Simulation summary

At the LAK on r²SCAN geometries level, an O atom (neighbours Ga at 1.83 Å (which has 3 O), Ga at 1.85 Å (4 O), Zn at 1.92 Å (4 O); 2.79 Å from the defect) at an O vacancy (charge +1; the missing O was bonded to 1 Ga and 3 Zn; nearest metals Ga at 1.6 Å, Zn at 2.0 Å, Zn at 2.2 Å, Zn at 2.3 Å and Zn at 3.2 Å) in amorphous Ga-Zn oxide (Ga:Zn = 1:2) (remark: a learned potential made the glass; this form is never the stable one in HSE06) shows a net s spin on the atom (in its PAW sphere) of 0.007 electrons and a net p spin on the atom (in its PAW sphere) of 0.042 electrons.
At the r²SCAN+rVV10 level, hexagonal wurtzite AlN with a cation-site Si fraction of 4.17% and an anion-site C fraction of 4.17% (fully relaxed, single Al46Si2C2N46 SQS, single domain) (remark: not checked against measurements) shows a piezoelectric constant e33 of 1.52 C/m², a piezoelectric constant e31 of -0.59 C/m², a piezoelectric constant e15 of -0.30 C/m² and a piezoelectric constant e31,f of a clamped film of -1.01 C/m².
At the r²SCAN+rVV10 level, the etch step (*CH2)(*O)2SiF + HF(g) + H2O(g) → (*CH2)(*O)SiF2 + *OH + H2O(g) (HF breaking the Si-O back bond, with H2O as the proton's relay; CH2 in place of one of the site's O neighbours) on single-silanol-terminated (101) surface of α-cristobalite SiO2 with a hydroxyl density of 4.9 nm⁻² (simulation cell of 1.63 nm²) shows a highest occupied level of the slab (after the step, with any gaseous product gone, relative to vacuum) of -7.98 eV, a lowest unoccupied level of the slab (after the step, with any gaseous product gone, relative to vacuum) of -1.47 eV and a change in the cell's outward dipole (after the step, with any gaseous product gone, from the surface before the step) of 0.08 e Å.
According to LAK, substitutional N on the O site in the W(110)/m-HfO2(010)/W(110) metal–insulator–metal stack (1.5 Å from the outermost electrode layer at interface 1, site with 1 Hf + 2 W nearest neighbours, areal density 9.4×10¹³ cm⁻²) (remark: one site in one model; the defect moves or rebonds away from this site; includes a wider rearrangement of the stack; not checked against measurements) has a formation energy at the electrode's Fermi level (against N2 molecules and O2 molecules) of 2.23 eV.
At the transition-state theory on rev-vdW-DF2//r²SCAN+rVV10 (no better than guessing on published processes) level, the initial uptake of bis(ethylbenzene)molybdenum after the inhibitor ethanol (100 Pa; a layer with a one-molecule gap in each cell wherever it stays) on pristine Mo(110) compared to a-SiO2 with a surface OH density of 4.1 per nm² (precursor partial pressure 10 Pa) (remark: this method missed its lab check on sticking probabilities; first steps on ideal surfaces, not a film's selectivity; one patch of a glass that a learned potential made; the limits are for a further step that takes 1 s or no time; the slab has a lower form; this approach missed its lab check on selectivity; uptake on Mo(110) is rough; uptake on SiO2 is rough) shows a lower limit of log10 of the uptake rate on Mo(110) over that on SiO2 (150 °C) of -2.6, a lower limit of log10 of the uptake rate on Mo(110) over that on SiO2 (250 °C) of -2.2, a lower limit of log10 of the uptake rate on Mo(110) over that on SiO2 (350 °C) of -1.9, a upper limit of log10 of the uptake rate on Mo(110) over that on SiO2 (150 °C) of -0.3, a upper limit of log10 of the uptake rate on Mo(110) over that on SiO2 (250 °C) of 2.3 and a upper limit of log10 of the uptake rate on Mo(110) over that on SiO2 (350 °C) of 4.2.
According to HSE06 (partly with r²SCAN force constants) + T-matrix and Boltzmann transport, a Br atom occupying an O lattice site (Br_O) in magnesia (defects of charge +1 at 1 × 10²⁰ cm⁻³, no scattering by free electrons or holes) (remark: the same calculation in r2SCAN missed its lab check on dopants that give free carriers; the defect's scattering is probably a little low) has a mean phonon-defect scattering rate (2 THz) of 0.70 ns⁻¹, a mean phonon-defect scattering rate (3 THz) of 4.1 ns⁻¹, a mean phonon-defect scattering rate (4 THz) of 22 ns⁻¹, a mean phonon-defect scattering rate (6 THz) of 110 ns⁻¹, a mean phonon-defect scattering rate (8 THz) of 190 ns⁻¹ and a mean phonon-defect scattering rate (12 THz) of 240 ns⁻¹.
At the r²SCAN+rVV10 level, an adsorbed ruthenium cluster of 4 atoms on the clean Ta-terminated θ-TaN(0001) surface (unreacted with the surface) (remark: this method missed its lab check; a larger cell may hold a lower, longer shape; the slab's magnetism may be an artefact) shows an energy of the heaped or upright form less the flat-lying form of 2.96 eV.
According to r²SCAN + a Boltzmann size-effect model, InPdLu in P-62m, no. 189 (single-crystalline, specularity parameter p = 0, average over crystal orientations) (remark: not checked against measurements; its bulk resistivity comes from a calculation that missed its lab check; the phonons aren't converged) has a thin-film resistivity at 295 K (5 nm thick) of 67.5 μΩ cm, a thin-film resistivity at 295 K (10 nm thick) of 56.4 μΩ cm, a thin-film resistivity at 295 K (20 nm thick) of 50.8 μΩ cm and a thin-film resistivity at 295 K (50 nm thick) of 47.7 μΩ cm.
According to HSE06 on r²SCAN geometries, an O atom (bonded to 1 In, 1 Ga and 1 Zn; 2.89 Å from the defect) at interstitial H (charge +1; as a hydroxyl; nearest metals Zn at 2.4 Å, Zn at 2.4 Å, In at 2.5 Å, Ga at 2.6 Å and Ga at 2.9 Å) in InGaZnO4 quenched into the amorphous state at 3 K ps⁻¹ (remark: such values missed their lab check; a learned potential made the glass; includes a lasting rearrangement of the glass) has a quadrupole coupling C_Q of ¹⁷O of 3.56 MHz.
At the HSE level, rubidium hexabromoantimonate(IV) in Fm-3m, no. 225 (cell and coordinates from the r²SCAN meta-GGA) (remark: without dispersion, so weakly bound layers or chains may lie too far apart) shows a product ρλ of resistivity and mean free path (constant mean free path) of 64.8 ×10⁻¹⁶ Ω m².
At the r²SCAN+rVV10 level, one Al atom on free-standing monolayer 1H-WSe2 with a vacancy of one W and all its six Se neighbours (remark: not checked against measurements; the empty opening is metastable; the atom falls into the opening, which then holds it; leaving the opening costs more) shows a barrier to pass through the sheet from where it lands of 0.00 eV.
At the RPBE//r²SCAN+rVV10 level, the reaction CH3* + H* → CH2* + H2(g) (elimination from an adsorbed fragment; the group's H leaves with the other site's H, and its C atom bonds to that site) at an atom of a step's edge and a top atom bonded to it (C-CH3 and Si-H) on otherwise H-covered 4H-SiC(0001) with bilayer steps (2.62 nm² cell) (remark: not checked against measurements) shows a reaction energy (to the separated products) of 2.00 eV, a reaction energy (to the adsorbed products, before desorption) of 2.04 eV and a desorption energy of the gaseous product of -0.04 eV.
According to PBE0-D3(BJ)/SMD//B3LYP-D4 with no outer waters, the aqueous conversion of [Cu(C2H3N3)(H2O)2]⁺ (distorted T-shaped, singlet, ligand bound by 1 ring N, protonated at ring N) to [Cu(C2H3N3)(H2O)2]⁺ (T-shaped, singlet, ligand bound by 1 ring N, protonated at ring N) (ligand, in any protonation state: 1,2,4-triazole) (remark: not checked against measurements) has a standard Gibbs energy change at 25 °C of 4.5 kJ/mol.
According to ωB97X-D3(BJ), gaseous RuOBr2⁻ (doublet, anion of: dibromooxoruthenium) has a Hirshfeld charge on the Ru atom of 0.20 e, a Hirshfeld charge on the O atom of -0.37 e, a Hirshfeld charge on each Br atom of -0.41 e, a Hirshfeld spin population on the Ru atom of 0.72, a Hirshfeld spin population on the O atom of 0.23 and a Hirshfeld spin population on each Br atom of 0.02.
At the B2GP-PLYP-D3(BJ)//ωB97X-D3(BJ) level, the gas-phase dissociative electron attachment e⁻ + IF3 → IF2 + F⁻ (remark: not checked against measurements) shows a thermochemical threshold energy at 0 K of -0.46 eV.
According to ωB97M-V//ωB97X-D3(BJ), gaseous BCl2(PH3) (name: dichloro(phosphine)boron) has a H 1s share of the extra electron's orbital in the relaxed anion of 67 %, a P 3p share of the extra electron's orbital in the relaxed anion of 11 %, a B 2s share of the extra electron's orbital in the relaxed anion of 7 %, a B 2p share of the extra electron's orbital in the relaxed anion of 5 %, a Cl 3p share of the extra electron's orbital in the relaxed anion of 4 % and a share of the extra electron's orbital in the relaxed anion that lies outside the free atoms' occupied shells of 6 %.